compound & system & functional & remark & result \\
\hline
amorphous InZnO_x (In/Zn = 1/3) & In atom (with a share of the trapped electrons; neighbours O at 2.21, 2.23, 2.27 and 2.42 Å; nearest metal Zn at 2.75 Å; 1.99 Å from the defect) at an O vacancy holding one H (charge -1; as H on metal; the missing O was bonded to 1 In and 3 Zn; nearest metals Zn at 1.3 Å, In at 2.0 Å, Zn at 2.1 Å, Zn at 2.3 Å and Zn at 3.1 Å) & HSE06 on r²SCAN geometries & such values missed their lab check, which had only other elements; a learned potential made the glass; it may ionize in a larger cell; metals trap two of the electrons, and in HSE06 such forms are almost never as stable as charge +1 & quadrupole coupling C_Q of ¹¹⁵In -262 MHz; field-gradient asymmetry η 0.81 \\
amorphous InZnO_x (In/Zn = 2/1) & In atom (bonded to 6 O at 2.17 to 2.42 Å), melt-quench model no. 6, without defects & HSE06 on r²SCAN geometries & such values missed their lab check, which had only other elements; a learned potential made the glass & quadrupole coupling C_Q of ¹¹⁵In 230 MHz \\
non-crystalline In–Ga–Zn oxide with [In]:[Ga]:[Zn] = 3:2:1 & In atom (bonded to 5 O; to 6 O without the defect; 2.33 Å from the defect) at an O vacancy (charge 0; the missing O was bonded to 1 In, 1 Ga and 1 Zn; nearest metals Zn at 2.1 Å, In at 2.3 Å, Ga at 2.5 Å, Ga at 2.6 Å and Zn at 3.2 Å) & LAK on r²SCAN geometries & such values missed their lab check, which had only other elements; a learned potential made the glass & quadrupole coupling C_Q of ¹¹⁵In 303 MHz \\
amorphous InZnO_x (In/Zn = 5/1) & In atom (bonded to 4 O at 2.03 to 2.14 Å), melt-quench model no. 5, without defects & r²SCAN & such values missed their lab check, which had only other elements; a learned potential made the glass & quadrupole coupling C_Q of ¹¹⁵In 284 MHz; field-gradient asymmetry η 0.64 \\
amorphous InGaO_x (In/Ga = 3/1) & In atom (bonded to 5 O; 3.85 Å from the defect) at an O vacancy holding one H (charge -1; as H on metal; the missing O was bonded to 4 In; nearest metals In at 1.7 Å, In at 2.3 Å, In at 2.4 Å, In at 2.7 Å and In at 3.2 Å) & HSE06 on r²SCAN geometries & such values missed their lab check, which had only other elements; a learned potential made the glass; it may ionize in a larger cell; metals trap two of the electrons, and in HSE06 such forms are almost never as stable as charge +1 & quadrupole coupling C_Q of ¹¹⁵In 362 MHz \\
amorphous InZnO_x (In/Zn = 1/2) & In atom (bonded to 5 O; to 6 O without the defect; 2.55 Å from the defect) at an O vacancy (charge +2; the missing O was bonded to 3 In and 1 Zn; nearest metals In at 2.2 Å, Zn at 2.2 Å, In at 2.5 Å, In at 2.5 Å and Zn at 3.2 Å) & HSE06 on r²SCAN geometries & such values missed their lab check, which had only other elements; a learned potential made the glass; includes a lasting rearrangement of the glass; the sign means little, as η is near 1 & quadrupole coupling C_Q of ¹¹⁵In 282 MHz \\
non-crystalline In–Ga–Zn oxide with [In]:[Ga]:[Zn] = 4:1:1 & In atom (bonded to 5 O; 3.93 Å from the defect) at an O vacancy (charge +2; the missing O was bonded to 4 In; nearest metals In at 2.0 Å, In at 2.6 Å, In at 2.6 Å, In at 2.7 Å and In at 3.6 Å) & HSE06 on r²SCAN geometries & such values missed their lab check, which had only other elements; a learned potential made the glass; includes a lasting rearrangement of the glass & quadrupole coupling C_Q of ¹¹⁵In 357 MHz \\
amorphous In-Ga-Zn oxide (In:Ga:Zn = 10:1:1) & In atom (neighbours O at 2.09, 2.10, 2.14, 2.17 and 2.49 Å; nearest metal Zn at 3.22 Å; 1.8 Å from the defect) at an O vacancy (charge +2; the missing O was bonded to 3 In; nearest metals In at 1.8 Å, In at 2.4 Å, In at 2.5 Å, In at 3.2 Å and In at 3.3 Å) & r²SCAN & such values missed their lab check, which had only other elements; a learned potential made the glass & quadrupole coupling C_Q of ¹¹⁵In -223 MHz; field-gradient asymmetry η 0.37 \\
melt-quenched amorphous InGaZnO$_{4}$ (quench rate 3 K/ps) & In atom (bonded to 5 O; to 6 O without the defect; 1.96 Å from the defect) at an O vacancy with one H 2.9 Å away (charge -1; as H on metal; the missing O was bonded to 3 In; the metals nearest to the vacant site are In at 1.9 Å, In at 1.9 Å, In at 2.0 Å, Zn at 2.9 Å and Ga at 3.5 Å) & LAK on r²SCAN geometries & such values missed their lab check, which had only other elements; a learned potential made the glass; metals trap two of the electrons, and in HSE06 such forms are almost never as stable as charge +1; includes a lasting rearrangement of the glass & quadrupole coupling C_Q of ¹¹⁵In -136 MHz \\
non-crystalline In–Ga–Zn oxide with [In]:[Ga]:[Zn] = 1:4:1 & In atom (bonded to 6 O; 3.50 Å from the defect) at an O vacancy (charge +2; the missing O was bonded to 1 In and 2 Ga; nearest metals Ga at 2.1 Å, In at 2.1 Å, Ga at 2.6 Å, Ga at 3.0 Å and In at 3.5 Å) & HSE06 on r²SCAN geometries & such values missed their lab check, which had only other elements; a learned potential made the glass & quadrupole coupling C_Q of ¹¹⁵In 182 MHz \\
amorphous InGaO_x (In/Ga = 2/1) & In atom (bonded to 6 O at 2.10 to 2.56 Å), melt-quench model no. 3, without defects & HSE06 on r²SCAN geometries & such values missed their lab check, which had only other elements; a learned potential made the glass & quadrupole coupling C_Q of ¹¹⁵In 96 MHz \\
amorphous In-Ga-Zn oxide (In:Ga:Zn = 2:3:1) & In atom (neighbours O at 2.08, 2.09, 2.11, 2.16 and 2.29 Å; nearest metal Ga at 3.00 Å; 2.31 Å from the defect) at an O vacancy (charge +2; the missing O was bonded to 2 In and 2 Ga; nearest metals Ga at 2.1 Å, In at 2.3 Å, Ga at 2.4 Å, In at 2.7 Å and Ga at 3.3 Å) & r²SCAN & such values missed their lab check, which had only other elements; a learned potential made the glass & quadrupole coupling C_Q of ¹¹⁵In -214 MHz; field-gradient asymmetry η 0.60 \\
amorphous In-Zn oxide (In:Zn = 1:5) & In atom (bonded to 5 O and 1 H; to 6 O without the defect; 2.00 Å from the defect) at an O vacancy holding one H (charge +1; as H on metal; the missing O was bonded to 2 In and 1 Zn; nearest metals Zn at 2.0 Å, In at 2.1 Å, In at 2.5 Å, Zn at 2.8 Å and Zn at 3.2 Å) & HSE06 on r²SCAN geometries & such values missed their lab check, which had only other elements; a learned potential made the glass & quadrupole coupling C_Q of ¹¹⁵In -161 MHz \\
non-crystalline In–Ga–Zn oxide with [In]:[Ga]:[Zn] = 2:1:3 & In atom (bonded to 6 O; 2.79 Å from the defect) at two interstitial H from a split H2 (charge 0; as one H on metal and a hydroxyl; the metals nearest to either H are Zn at 1.7 Å, Zn at 1.8 Å, Zn at 2.2 Å, In at 2.6 Å and In at 2.8 Å) & r²SCAN & such values missed their lab check, which had only other elements; a learned potential made the glass & quadrupole coupling C_Q of ¹¹⁵In -358 MHz; field-gradient asymmetry η 0.34 \\
amorphous InZnO_x (In/Zn = 1/1) & In atom (bonded to 5 O; 3.45 Å from the defect) at an O vacancy holding one H (charge +1; as H on metal; the missing O was bonded to 1 In and 2 Zn; nearest metals Zn at 1.8 Å, Zn at 1.9 Å, In at 2.4 Å, In at 3.4 Å and Zn at 3.5 Å) & LAK on r²SCAN geometries & such values missed their lab check, which had only other elements; a learned potential made the glass & quadrupole coupling C_Q of ¹¹⁵In -138 MHz \\
amorphous In-Ga-Zn oxide (In:Ga:Zn = 2:1:1) & In atom (neighbours O at 2.17, 2.19, 2.20, 2.24 and 2.26 Å; H at 1.87 Å; nearest metal Ga at 3.15 Å; 1.87 Å from the defect) at an O vacancy with one H 2.2 Å away (charge -1; as H on metal; the missing O was bonded to 1 In and 2 Ga; the metals nearest to the vacant site are Ga at 1.0 Å, Ga at 1.8 Å, In at 2.7 Å, In at 3.0 Å and Zn at 3.4 Å) & LAK on r²SCAN geometries & such values missed their lab check, which had only other elements; a learned potential made the glass; metals trap two of the electrons, and in HSE06 such forms are almost never as stable as charge +1 & quadrupole coupling C_Q of ¹¹⁵In -165 MHz; field-gradient asymmetry η 0.31 \\
non-crystalline In–Ga–Zn oxide with [In]:[Ga]:[Zn] = 5:1:3 & In atom (neighbours O at 2.12, 2.12, 2.16, 2.19, 2.33 and 2.46 Å; nearest metal Zn at 3.23 Å; 3.67 Å from the defect) at interstitial H (charge +1; as a hydroxyl; nearest metals Ga at 2.3 Å, In at 2.5 Å, Ga at 2.8 Å, In at 2.9 Å and Zn at 3.0 Å) & HSE06 on r²SCAN geometries & such values missed their lab check, which had only other elements; a learned potential made the glass; includes a lasting rearrangement of the glass & quadrupole coupling C_Q of ¹¹⁵In 227 MHz; field-gradient asymmetry η 0.75 \\
non-crystalline In–Ga–Zn oxide with [In]:[Ga]:[Zn] = 2:1:2 & In atom (bonded to 4 O; to 6 O without the defect; 2.84 Å from the defect) at an O vacancy holding one H (charge -1; as H on metal; the missing O was bonded to 2 In and 1 Ga; nearest metals Ga at 1.6 Å, In at 1.6 Å, In at 2.8 Å, Ga at 3.2 Å and Zn at 3.5 Å) & HSE06 on r²SCAN geometries & such values missed their lab check, which had only other elements; a learned potential made the glass; it may ionize in a larger cell; metals trap two of the electrons, and in HSE06 such forms are almost never as stable as charge +1 & quadrupole coupling C_Q of ¹¹⁵In 325 MHz \\
amorphous In-Ga oxide (In:Ga = 1:2) & In atom (bonded to 6 O; 2.71 Å from the defect) at interstitial H (charge -1; as a hydroxyl; nearest metals Ga at 2.5 Å, In at 2.7 Å, Ga at 2.8 Å, Ga at 3.0 Å and In at 3.1 Å) & LAK on r²SCAN geometries & such values missed their lab check, which had only other elements; a learned potential made the glass; metals trap two of the electrons, and in HSE06 such forms are almost never as stable as charge +1 & quadrupole coupling C_Q of ¹¹⁵In -110 MHz \\
amorphous In-Ga-Zn oxide (In:Ga:Zn = 5:1:6) & In atom (bonded to 5 O at 2.09 to 2.36 Å), defect-free, quenched sample 6 & HSE06 on r²SCAN geometries & such values missed their lab check, which had only other elements; a learned potential made the glass & quadrupole coupling C_Q of ¹¹⁵In -199 MHz \\
amorphous InGaO_x (In/Ga = 1/1) & In atom (bonded to 5 O; 3.43 Å from the defect) at an O vacancy (charge 0; the missing O was bonded to 1 In and 2 Ga; nearest metals Ga at 1.5 Å, In at 1.6 Å, Ga at 2.6 Å, Ga at 3.3 Å and In at 3.4 Å) & LAK on r²SCAN geometries & such values missed their lab check, which had only other elements; a learned potential made the glass; the sign means little, as η is near 1 & quadrupole coupling C_Q of ¹¹⁵In -231 MHz \\
amorphous InGaO_x (In/Ga = 1/5) & In atom (bonded to 6 O; 3.07 Å from the defect) at interstitial H (charge +1; as a hydroxyl; nearest metals Ga at 2.4 Å, In at 2.6 Å, Ga at 2.7 Å, Ga at 2.9 Å and Ga at 3.0 Å) & r²SCAN & such values missed their lab check, which had only other elements; a learned potential made the glass & quadrupole coupling C_Q of ¹¹⁵In -180 MHz; field-gradient asymmetry η 0.57 \\
amorphous In-Ga-Zn oxide (In:Ga:Zn = 1:2:1) & In atom (bonded to 6 O; 3.14 Å from the defect) at interstitial H (charge +1; as a hydroxyl; nearest metals Ga at 2.4 Å, Ga at 2.5 Å, Zn at 2.9 Å, In at 3.1 Å and Ga at 3.2 Å) & HSE06 on r²SCAN geometries & such values missed their lab check, which had only other elements; a learned potential made the glass & quadrupole coupling C_Q of ¹¹⁵In 136 MHz \\